{"formula": "amorphous In-Ga-Zn oxide (In:Ga:Zn = 5:1:6)", "case": "O atom (bonded to 1 In, 1 Ga and 1 Zn; 2.92 Å from the defect) at an O vacancy holding two H (charge 0; as two H on metals; the missing O was bonded to 2 In and 1 Ga; nearest metals Ga at 1.8 Å, In at 2.1 Å, Zn at 3.0 Å, In at 3.2 Å and Zn at 3.4 Å)", "xc": "r2SCAN meta-GGA", "remark": "such values missed their lab check; a learned potential made the glass; includes a lasting rearrangement of the glass", "¹⁷O NMR quadrupolar coupling parameter C_Q [MHz]": 4.71, "asymmetry η_Q of the quadrupole coupling tensor": 0.32}
{"formula": "beta-Ga2O3", "sg": "C2/m", "case": "Be on Ga's site next to S on O's site, charge +3, at a 6-fold site of Ga and a 4-fold site of O, C1 but nearly Cs symmetry, local vibrational mode: the highest of 3", "xc": "r2SCAN meta-GGA", "remark": "the structure may be metastable in r2SCAN", "kinetic energy distribution (KED) fraction for the more strongly contributing of 2 O atoms located 1.58 Å from the defect S": 0.44, "fraction of the mode's kinetic energy localized on the defect's S atom": 0.24, "fraction of the mode's kinetic energy on an O atom 1.58 Å from the defect's S (smaller fraction of 2 such atoms)": 0.17, "fraction of the mode's kinetic energy localized on the defect's Be atom": 0.07, "modal KE fraction (O neighbour, 1.58 Å from defect Be)": 0.03}
{"formula": "gaseous GaMe2(NMe2)", "case": "name: (dimethylamido)dimethylgallium", "xc": "ωB97M-V//ωB97X-D3(BJ)", "remark": "the ion is at best metastable", "RMS radius of the excess-electron orbital in the relaxed anion [Å]": 2.5}
{"formula": "Zn(C2H5)2 adsorbed on Ir(111)", "xc": "rev-vdW-DF2", "remark": "some starts fell apart, so it may be short-lived", "shortest Zn–Ir bond length between adsorbate and surface [Å]": 2.39, "shortest C–Ir bond length between adsorbate and surface [Å]": 2.20, "r_max(Zn–C), adsorbate-internal bonds [Å]": 2.36, "r(Zn–H) within the adsorbate [Å]": 1.91, "r(C–H) within the adsorbate [Å]": 1.14, "intra-adsorbate C–C bond length [Å]": 1.52}
{"formula": "w-Al0.75Sc0.25N:Ga with Ga at 8.33% of cation sites", "case": "(0001) film, 0% biaxial strain, one Al32Sc12Ga4N48 SQS", "xc": "DFT (PBEsol)", "remark": "not checked against measurements", "static dielectric constant perpendicular to c at fixed strain": 9.75, "κ_33 (static, fixed strain)": 12.76}
{"formula": "LiPdIn2", "sg": "Fm-3m", "xc": "PBEsol + Boltzmann transport with electron-phonon scattering", "remark": "the same calculation in r2SCAN missed its lab check on Hall coefficients for a constant mean free path", "normal Hall coefficient at 295 K (low field, negative for n-type conduction) [×10⁻¹⁰ m³/C]": 1.21, "Hall mobility limited by electron-phonon scattering at T = 295 K [cm²/(V s)]": 12}
{"formula": "wurtzite AlN with Sc on an Al site paired with a vacant N site at the 180° domain wall on (10-10)", "case": "IDB* (zigzag) domain wall, defect charge +1, positions (0.333, 0.667, 0) and (-0.333, 0.333, 0) in units of the non-polar parent lattice vectors, 93 Å² of wall per defect", "xc": "r²SCAN+rVV10", "minimum Sc bond length at the lowest-energy domain-wall site [Å]": 2.00, "Bader charge on Sc at the lowest-energy domain-wall site [e]": 1.80, "distance from Sc to its nearest bonded neighbor in the preferred domain [Å]": 2.01, "Bader charge on Sc in the energetically favored domain [e]": 1.79}
{"formula": "a-In–Ga–Zn–O with cation ratio In:Ga:Zn = 4:2:3", "case": "In atom (bonded to 5 O; to 6 O without the defect; 3.64 Å from the defect) at interstitial H (charge -1; as H on metal; nearest metals In at 1.8 Å, In at 2.1 Å, Zn at 2.5 Å, Ga at 2.5 Å and Zn at 3.2 Å)", "xc": "HSE06 on r²SCAN geometries", "remark": "such values missed their lab check, which had only other elements; a learned potential made the glass; usually not the lowest form at this charge", "nuclear quadrupole interaction constant C_Q(¹¹⁵In) [MHz]": 222}
{"formula": "bare WC(0001), ending in W versus amorphous SiO2 with 4.1 OH per nm²", "case": "initial uptake of MoCl5 after the inhibitor aniline (100 Pa; a full layer wherever it stays), 10 Pa precursor partial pressure", "xc": "transition-state theory on rev-vdW-DF2//r²SCAN+rVV10 (no better than guessing on published processes)", "remark": "this method missed its lab check on sticking probabilities; first steps on ideal surfaces, not a film's selectivity; one patch of a glass that a learned potential made; the slab has a lower form; this approach missed its lab check on selectivity; uptake on SiO2 may be too low; uptake on WC(0001) is rough", "log10 of the uptake rate on WC(0001) over that on SiO2 at 250 °C": 2, "log10 of the uptake rate on WC(0001) over that on SiO2 at 400 °C": 2.5, "log10 of the uptake rate on WC(0001) over that on SiO2 at 550 °C": 2.7}
{"formula": "CuAu-ordered Ga0.5Al0.5As", "sg": "P-4m2", "case": "Si in an interstitial position, ordered alloy", "xc": "G0W0@r²SCAN + r²SCAN relaxation energies", "remark": "a lower state may be missing; not converged with the cell's size; not checked against measurements", "(+2/0) transition level above the valence band [eV]": 0.97}
{"formula": "W(110) (clean surface)", "case": "methoxo(methyl)bis(methylcyclopentadienyl)hafnium adsorbed on a full inhibitor layer of butanal (bound by butanal → C4H7O* + ½ H2; 4.0 per nm²), less one molecule per cell,, in-plane cell area 1.48 nm², pressure of the gas 10 Pa", "xc": "transition-state theory on rev-vdW-DF2//r²SCAN+rVV10", "remark": "not checked against measurements; with estimated vibrations", "lg θ_eq for molecular adsorption at 250 °C, with no reactions considered": -6.6}
{"formula": "the gas-phase dissociative ionization e⁻ + Hf(NEtMe)2 → Hf(NEtMe)⁺ + NEtMe + 2 e⁻", "xc": "B2GP-PLYP-D3(BJ)//ωB97X-D3(BJ)", "remark": "not checked against measurements", "thermodynamic threshold (T = 0 K) [eV]": 9.69}
{"formula": "4H-SiC(0001), with one H on each top Si atom, after adsorbing 2.0 HCl per nm²", "case": "0.98 nm² cell", "xc": "r²SCAN+rVV10", "remark": "a rebuilt layer, which a real surface needn't reach; from a provisional projection; on the hexagonally stacked one of this polytype's two terraces", "initial-state average ICOHP of the back bonds to Si left unbroken, for surface C that gains 1 added H neighbours [eV]": -7.08, "final-state average ICOHP of the unbroken back bonds to Si of surface C atoms having 1 added H neighbours [eV]": -7.28}
{"formula": "gaseous MoCl(OMe)", "case": "name: chloro(methoxo)molybdenum", "xc": "ωB97M-V//ωB97X-D3(BJ)", "Mo 4d character of the excess-electron orbital in the relaxed anion [%]": 73, "O 2p character of the excess-electron orbital in the relaxed anion [%]": 15, "Cl 3p character of the excess-electron orbital in the relaxed anion [%]": 8, "RMS radius of the excess-electron orbital in the relaxed anion [Å]": 1.6}
{"formula": "InGaZnO4", "sg": "P2/m", "case": "F on O's site next to Li on Zn's site, Ga and Zn ordered in rows, charge +2, spin 1, on the O site with 3 In and 1 Zn at a mean 2.12 Å, about C1 symmetry, nucleus: Ga with 5 O at 1.87 to 2.11 Å, 1.91 Å from the atom with the most spin", "xc": "PBEsol on HSE06 geometries", "nuclear quadrupole coupling constant (NQCC) of gallium-69 [MHz]": -10.8, "site spin magnetisation (Voronoi-cell integration) [electrons]": -0.007}
{"formula": "amorphous Al2O3 with 7.2 OH/nm²", "case": "reaction O-H* + Mo(MeCp)(CO)2(NO) → O-Mo(CO)2(NO)* + MeCpH (Mo(MeCp)(CO)2(NO) = dicarbonyl(methylcyclopentadienyl)(nitrosyl)molybdenum), slab cell with a surface area of 1.11 nm²", "xc": "optB88-vdW//r²SCAN+rVV10", "remark": "r2SCAN+rVV10 missed its lab check on barriers; a higher saddle may lie on the way; crowded by its periodic images; one patch of a glass that a learned potential made; the slab has a lower form", "reaction barrier from the adsorbed state [eV]": 1.22, "transition-state energy relative to the separated reactants [eV]": 0.00}
{"formula": "Cu2O(100) (native Cu oxide model, 5.6 bridging OH/nm²) vs. a-SiO2 (4.1 OH/nm²)", "case": "initial uptake of MoCl5 after the inhibitor (dimethylamino)trimethylsilane (100 Pa; a layer with a one-molecule gap in each cell wherever it stays), 10 Pa precursor partial pressure", "xc": "transition-state theory on HSE06-D3(BJ)//r²SCAN+rVV10 (no better than guessing on published processes)", "remark": "r2SCAN+rVV10 missed its lab check on sticking probabilities; first steps on ideal surfaces, not a film's selectivity; one patch of a glass that a learned potential made; the slab has a lower form; this approach missed its lab check on selectivity; uptake on oxidised Cu may be too high", "lg of the uptake rate on surface-oxidised Cu relative to that on SiO2, at 250 °C": 6.4}
{"formula": "the Cu adatom on Al-terminated C2/m CuAl(11-1)", "case": "top atoms shifted to the lowest form found in the cut's own cell, cell with β = 125°", "xc": "r2SCAN meta-GGA", "remark": "not checked against measurements; another, rearranged cut of this plane is lower; this form of the face wouldn't be stable in equilibrium", "jump attempt frequency along [1-10] in Vineyard's harmonic transition state theory [THz]": 4.4, "imaginary frequency at the top of the migration barrier along [1-10], given as a positive number [THz]": 1.6}
{"formula": "gas-phase reaction HN(CH3)2 + cyclo[OSiH2OSiH2OSiH2] → CH3N(CH3)SiH2OSiH2OSiH2OH", "case": "second reactant: a molecular model of a siloxane ring of three Si; surface modeled: silica", "xc": "transition-state theory with Eckart tunneling on PW6B95-D3(BJ)//ωB97X-D3(BJ)", "remark": "not checked against measurements", "log10 of the high-pressure-limit rate constant (cm³ molecule⁻¹ s⁻¹) at 100 °C": -27.1, "log10 of the high-pressure-limit rate constant (cm³ molecule⁻¹ s⁻¹) at 200 °C": -24.4, "log10 of the high-pressure-limit rate constant (cm³ molecule⁻¹ s⁻¹) at 300 °C": -22.6, "log10 of the high-pressure-limit rate constant (cm³ molecule⁻¹ s⁻¹) at 400 °C": -21.3}
{"formula": "Ti adatom on a free-standing 1H-TaS2 monolayer containing a single top-layer S vacancy", "xc": "rev-vdW-DF2", "remark": "the same calculation in r2SCAN+rVV10 missed its lab check", "binding strength at the deepest site, measured from the isolated atom (positive if bound) [eV]": 5.77, "transition-state energy for penetration relative to the free atom [eV]": -3.38, "ΔE at the most stable site vs. bulk Ti [eV]": -0.38, "energy at the through-sheet saddle point with respect to bulk titanium [eV]": 2.01, "lowest-energy-site energy with respect to an adatom on the pristine monolayer [eV]": 0.82, "transition-state energy of through-layer migration, adatom on the pristine layer as reference [eV]": 3.21}
{"formula": "bare (100) face of TiN", "case": "reaction Hhfac → hfac* + H* (by O-H scission, with the H going to the surface's N; Hhfac = hexafluoroacetylacetone (enol)), slab cell with a surface area of 1.16 nm²", "xc": "rev-vdW-DF2//r²SCAN+rVV10", "remark": "r2SCAN+rVV10 missed its lab check on barriers", "reaction barrier from the adsorbed state [eV]": 0.74, "transition-state energy relative to the separated reactants [eV]": -1.97}
{"formula": "SiO2(101) surface in the α-cristobalite phase with a silanol number of 4.9 OH/nm² (single silanols)", "case": "etch step (*O)2(*S)SiF + HF(g) → (*O)2SiF2 + *SH (HF breaking the Si-S back bond; S in place of one of the site's O neighbours), 1.63 nm² slab model", "xc": "rev-vdW-DF2//r²SCAN+rVV10", "remark": "not checked against measurements", "adsorption energy E_ads before reaction (negative = exothermic) [eV]": -0.67, "reaction energy from separated reactants to product [eV]": 0.03}
{"formula": "free-standing wurtzite (P6_3mc) AlN(11-20) slab with 10 cation layers", "case": "27 Å² surface cell, 3 HF added to each of the top and bottom faces", "xc": "r²SCAN on r²SCAN+rVV10 geometries", "remark": "not checked against measurements; sensitive to the arrangement of H", "absolute value of the vacuum-level discontinuity across the film [eV]": 0.01}
{"formula": "clean Si(001)-2×1, strained by −1.5% in its plane", "case": "reaction Si2H6(g) → Si2H5* + H* (dissociative adsorption) at the two atoms of one dimer (bare Si and bare Si), 2.29 nm² cell", "xc": "transition-state theory on rev-vdW-DF2//r²SCAN+rVV10", "remark": "r2SCAN+rVV10 missed its lab check on barriers", "common logarithm of the rate constant in s⁻¹ for the adsorbed reactant to cross the barrier at 800 °C": 10.3, "common logarithm of the rate constant in s⁻¹ for the adsorbed reactant to cross the barrier at 1000 °C": 10.5}
{"formula": "MeC(NMe)2 adsorbed on the Al/Rh-terminated RhAl(110) surface", "case": "1.77 nm² cell, Me-amd: N,N'-dimethylacetamidinate", "xc": "optB88-vdW//rev-vdW-DF2", "remark": "not checked against measurements", "mean formation energy per adsorbate at 0.6 per nm², referenced to CH4(g), NH3(g) and H2(g) [eV]": 2.99, "mean formation energy per adsorbate at 1.1 per nm², referenced to CH4(g), NH3(g) and H2(g) [eV]": 3.00, "mean formation energy per adsorbate at 1.7 per nm², referenced to CH4(g), NH3(g) and H2(g) [eV]": 3.01, "mean formation energy per adsorbate at 2.3 per nm², referenced to CH4(g), NH3(g) and H2(g) [eV]": 3.00, "mean formation energy per adsorbate at 2.8 per nm², referenced to CH4(g), NH3(g) and H2(g) [eV]": 3.03, "mean formation energy per adsorbate at 3.4 per nm², referenced to CH4(g), NH3(g) and H2(g) [eV]": 3.05}
{"formula": "ordered Hf0.5Zr0.5O2", "sg": "P-1", "case": "Hf-site In, ordered alloy", "xc": "DD-RSH-CAM", "nearest-neighbour distance d_NN of In (neighbour: O), charge +3 [Å]": 2.11, "magnitude of the In displacement from its lattice site for defect charge +3 [Å]": 0.32, "nearest-neighbour distance d_NN of In (neighbour: O), charge +2 [Å]": 2.06, "magnitude of the In displacement from its lattice site for defect charge +2 [Å]": 0.31, "nearest-neighbour distance d_NN of In (neighbour: O), charge +1 [Å]": 2.08, "magnitude of the In displacement from its lattice site for defect charge +1 [Å]": 0.23}
{"formula": "Cu", "sg": "Fm-3m", "case": "substitutional Mo-P pair (both on Cu sites), supercell size: 108 sites", "xc": "RPBE on rescaled r²SCAN geometries", "remark": "not checked against measurements; only an order of magnitude, with no vibrational entropy", "equilibrium log₁₀[c_pair/(c_1 c_2)] in dilute solution at 100 °C (c_1 and c_2 for unpaired atoms, all concentrations per host atom)": 7.4, "equilibrium log₁₀[c_pair/(c_1 c_2)] in dilute solution at 400 °C (c_1 and c_2 for unpaired atoms, all concentrations per host atom)": 4.6}
{"formula": "hydrogen–rubidium neutral-atom pair in isolation", "case": "pair energy minus the sum of the isolated-atom energies, lowest state found", "xc": "scalar-relativistic ωB97M-V", "remark": "not checked against measurements", "interatomic potential at 1.2 Å [eV]": 5.632, "interatomic potential at 1.3 Å [eV]": 3.662, "interatomic potential at 1.4 Å [eV]": 2.167, "interatomic potential at 1.5 Å [eV]": 1.023, "interatomic potential at 1.6 Å [eV]": 0.149, "interatomic potential at 1.8 Å [eV]": -1.004}
{"formula": "bimolecular gas-phase addition step HI + WOCl4 → W(OH)Cl4I", "xc": "PW6B95-D3(BJ)//ωB97X-D3(BJ)", "remark": "not checked against measurements", "enthalpy of activation at 298 K (singlet pathway, from separated reactants) [kJ/mol]": 88.5}
{"formula": "WN", "sg": "Pm-3m", "case": "N-site Al", "xc": "r2SCAN meta-GGA", "remark": "not checked against measurements", "solution energy of Al relative to bulk Al and N2 [eV]": 1.15}
{"formula": "gaseous PFCl⁻", "case": "singlet, anion of: chlorofluorophosphorus", "xc": "ωB97M-V//ωB97X-D3(BJ)", "singlet-to-triplet electronic energy change [eV]": 0.50}
{"formula": "Si dangling bond (backed by three Si) with added OH near the interface of Al2O3 on Si(001)", "case": "d = 0.9 Å into Si, interface 1: upper Si(001)/Al2O3", "xc": "HISS", "remark": "one site in one model; shallow levels aren't counted; a lower structure may be missing; the passivant also bonds to other atoms", "defect charge stable across the Si bandgap [e]": 0.00}